First-principles data

gas-phase reaction between RhH(CO)4 and SiF2 yielding the insertion product Rh(SiHF2)(CO)4 / CCSD(T)//ωB97X-D3(BJ) (remark: the same calculation in ωB97M-V missed its lab check on transition metals' reaction enthalpies) / reaction enthalpy at 298 K: -187.1 kJ/mol
Rh(Me-amd)(CO)2 + Cl2 → Rh(Me-amd)Cl2(CO)2 oxidative addition in the gas phase, Me-amd: N,N'-dimethylacetamidinate / PBE0-D3(BJ)//ωB97X-D3(BJ) (remark: the same calculation in ωB97M-V missed its lab check on transition metals' reaction enthalpies; a species has a lower, rearranged form; the path may end in a higher isomer of the product) / reaction enthalpy at 298 K: -203.1 kJ/mol
the gas-phase insertion SiH2I2 + GeH2 → GeH3SiHI2 / r²SCAN-D4//ωB97X-D3(BJ) / reaction enthalpy at 298 K: -199.6 kJ/mol
the gas-phase ligand exchange WBr5 + SiH(CH3)3 → WHBr4 + SiBr(CH3)3 / PW6B95-D3(BJ)//ωB97X-D3(BJ) (remark: not checked against measurements; strong spin-orbit coupling is left out) / reaction enthalpy at 298 K: -26.9 kJ/mol